Computed values

crystal & space group & system & method & remark & result \\
\hline
β-Si3N4 & P63/m & Ag on Si's site, charge -2, spin 1/2, about Cs symmetry, nucleus: Si with 4 N at 1.65 to 1.76 Å, 3.14 Å from the atom with the most spin, mean of 2 alike & HSE06 & - & spin-up minus spin-down electron count in the atom's Voronoi cell 0.005 electrons; local p-channel spin population (PAW-sphere projection) 0.001 electrons; integrated d spin density inside the atomic PAW sphere 0.003 electrons \\
ordered Hf$_{0.5}$Zr$_{0.5}$O$_2$ & Pc, monoclinic & $\mathrm{Si_{Hf}}$–$\mathrm{La_{Zr}}$ complex, polar orthorhombic phase, Hf and Zr in alternate (001) planes, charge 0, spin 1/2, about C1 symmetry, nucleus: Si with 4 O at 1.66 to 1.70 Å, part of the defect, 2.81 Å from the atom with the most spin & DD-PBE0 on HSE06 geometries & a lower, rearranged state exists & spin-up minus spin-down electron count in the atom's Voronoi cell -0.002 electrons \\
hexagonal La$_2$O$_3$ & P-3m1, trigonal & $\mathrm{O_{i}}$–$\mathrm{Si_{La}}$ complex, charge +2, spin 1/2, about Cs symmetry, nucleus: La with 8 O at 2.31 to 3.20 Å, 2.59 Å from the atom with the most spin, mean of 2 alike & HSE06 & - & spin-up minus spin-down electron count in the atom's Voronoi cell -0.001 electrons; local p-channel spin population (PAW-sphere projection) 0.001 electrons; integrated d spin density inside the atomic PAW sphere -0.002 electrons \\
4H-SiC & - & $\mathrm{Si_{C}}$–$\mathrm{Al_{Si}}$ complex, 4H polytype, charge 0, spin 1/2, on the quasi-cubic site of C and the quasi-cubic site of Si, about C3v symmetry, nucleus: C with 3 Si at 1.85 to 1.87 Å and 1 Al at 1.93 Å, 3.14 Å from the atom with the most spin, mean of 3 alike & r2SCAN on HSE06 geometries & - & spin-up minus spin-down electron count in the atom's Voronoi cell 0.062 electrons \\
HfO$_2$ & Pca2$_1$, orthorhombic & $\mathrm{V_{O}}$–$\mathrm{Al_{Hf}}$ complex, charge +2, spin 1/2, on the O site with 4 Hf at a mean 2.18 Å, about C1 symmetry, nucleus: Hf with 6 O at 2.00 to 2.20 Å, 3.24 Å from the atom with the most spin & r2SCAN on HSE06 geometries & the electron may be partly the host's own & spin-up minus spin-down electron count in the atom's Voronoi cell -0.004 electrons \\
diamond cubic Si & Fd-3m & S on Si's site next to interstitial F, charge 0, spin 1/2, about Cs symmetry, nucleus: Si with 4 Si at 2.36 to 2.37 Å, 5.88 Å from the atom with the most spin, mean of 3 alike & HSE06 & probably depends on the cell's size; sensitive to the k-mesh & spin-up minus spin-down electron count in the atom's Voronoi cell 0.006 electrons; integrated s spin density inside the atomic PAW sphere 0.002 electrons; local p-channel spin population (PAW-sphere projection) 0.001 electrons \\
baddeleyite (ZrO$_2$) & - & $\mathrm{Ta_{Zr}}$–$\mathrm{Al_{Zr}}$ complex, charge -1, spin 1/2, about C1 symmetry, nucleus: Zr with 7 O at 2.06 to 2.34 Å, 3.24 Å from the atom with the most spin & PBEsol on HSE06 geometries & - & spin-up minus spin-down electron count in the atom's Voronoi cell 0.099 electrons \\
HfSiO$_4$ & I4$_1$/amd, tetragonal & $\mathrm{Si_{Hf}}$–$\mathrm{P_{Si}}$ complex, charge 0, spin 1/2, about C1 symmetry, nucleus: Si with 3 O at 1.75 to 1.78 Å, part of the defect and with the most spin & HSE06 & - & spin-up minus spin-down electron count in the atom's Voronoi cell 0.607 electrons; integrated s spin density inside the atomic PAW sphere 0.275 electrons; local p-channel spin population (PAW-sphere projection) 0.138 electrons; integrated d spin density inside the atomic PAW sphere 0.004 electrons \\
zinc-blende GaAs & F-43m, cubic & $\mathrm{Co_{Ga}}$ defect, charge -1, spin 3/2, about Td symmetry, nucleus: Ga with 4 As at 2.45 to 2.46 Å, 6.92 Å from the atom with the most spin, mean of 12 alike & HSE06 & - & spin-up minus spin-down electron count in the atom's Voronoi cell 0.000 electrons \\